{"formula": "W2GeSi3", "sg": "No. 10", "case": "neutral Ge-on-Si antisite (next to 1 Ge, 4 Si and 5 W), 24-atom cell", "xc": "r²SCAN", "density of states within about 0.4 eV of the Fermi energy [states/eV per atom]": 0.129}
{"formula": "(11-20)-oriented In2PSb surface", "sg": "No. 160", "case": "6.7 Å film", "xc": "PET-OMat-S (machine-learned potential)", "surface energy [J/m2]": 0.40}
{"formula": "HfMoCN", "sg": "No. 156", "xc": "PBE", "density of states within about 0.2 eV of the Fermi energy [states/eV per atom]": 0.343, "mean Fermi velocity ⟨v_F⟩ [10⁵ m/s]": 3.634}
{"formula": "Ru5Rh2", "sg": "No. 12", "case": "Au-on-Rh substitution, 1 in 10", "xc": "r²SCAN", "a [Å]": 8.901, "cell parameter along the b axis [Å]": 2.682, "c [Å]": 8.068, "mean distance between the dopant and its 12 nearest neighbours [Å]": 2.744, "relative change in volume per atom [%]": 0.741}
{"formula": "HfS2", "case": "neutral vacancy on the Hf sublattice in a sheet, 36-atom cell, Hf-rich", "xc": "PET-OMat-S (machine-learned potential)", "ΔE_f [eV]": 6.05}
{"formula": "HfZrSe4", "sg": "No. 12", "case": "nanosheet, 2 layers", "xc": "HSE06@PBE", "calculated band-gap energy [eV]": 1.29}
{"formula": "Pt2GeSi", "sg": "No. 26", "case": "Zn-on-Si substitution, 1 in 8", "xc": "PBE", "substitution energy E_sub [eV]": -0.26}
{"formula": "α-Ga2O3", "xc": "PBEsol", "a [Å]": 5.000, "c [Å]": 13.45, "experiment": "a = 4.982, c = 13.439 Å (corundum)"}